Simulation summary

tetragonal BeCdSi2As4 (space group I-4) was studied in DFT-r2SCAN, where its high-frequency dielectric constant ε∞ (r2SCAN) equals 10.69.
monoclinic TaSbO5 (space group P2_1/c) was studied in DFT-r2SCAN, where its ΔHf equals -2.27 eV atom⁻¹.
Within DFT-r2SCAN, Ti2MoN3 (space group R-3m) is found to have a ΔHf of -1.37 eV atom⁻¹.
triclinic Hf32O15N32 (space group P1) was studied in DFT-r2SCAN, where its ΔHf equals -2.41 eV atom⁻¹.
tungsten (W) was studied in DFT-r2SCAN, where its bulk modulus B equals 322 GPa. As measured, it has a bulk modulus of 310 GPa (soft).
triclinic Li31GdCO7Cl16 (space group P1) was studied in a learned potential, on a structure that the potential relaxed and DFT didn't, where its mean atomic volume of the structure optimised with a machine-learned potential and not with DFT equals 13.76 Å3/atom, its energy of formation ΔEf from a machine-learned interatomic potential at the geometry optimized with that potential rather than DFT equals -1.936 eV atom⁻¹ and its MLIP energy above competing phases (MLIP-relaxed structure, no DFT relaxation) equals 82 meV/atom.
Within DFT-r2SCAN, trigonal Pt13Ag2Au3B2 (space group P31m) is found to have a density of 18.54 g/cm³, a formation energy ΔEcp relative to the most competing phases of 40 meV/atom, a cohesive energy of 5.20 eV atom⁻¹ and a total density of states (TDOS) at EF of 0.67 per eV per atom.
cubic Sc3ZrP4 (space group Pm-3m) was studied in DFT-r2SCAN, where its ΔHf equals -1.67 eV atom⁻¹.